Calculated properties

At the HSE06+SOC level, n-type conduction in monoclinic TlSbP2S6 (P21) shows a Seebeck coefficient at 300 K (doping 1e+18 per cm³) of -534 μV/K, a Seebeck coefficient at 300 K (doping 1e+19 per cm³) of -341 μV/K, a Seebeck coefficient at 300 K (doping 1e+20 per cm³) of -178 μV/K and a Seebeck coefficient at 300 K (doping 1e+21 per cm³) of -66 μV/K.
According to HSE06 hybrid DFT, ZnPtTeO6 (P-31c) has an electronic permittivity of 4.75, a refractive index of 2.18, a birefringence of 0.373, a reflectance below the gap of 0.138 and an electronic polarisability of 13.5 Å³ per formula unit.
According to r2SCAN and r2SCAN+rVV10, K2Pd3Se4 (Fddd) has an electronic permittivity of 7.82, an ionic permittivity of 3.58, a refractive index of 2.80, a birefringence of 0.267, a reflectance below the gap of 0.224 and an electronic polarisability of 37.0 Å³ per formula unit.
According to r2SCAN meta-GGA, the N 1s XPS peak of monoclinic YAl7N8 (Cm) (reference: TiN, in space group 225) has a binding energy from the valence band top of 394.94 eV, a binding energy shift of -2.23 eV, an initial state part of the shift of -3.59 eV and a screening part of the shift of 1.36 eV.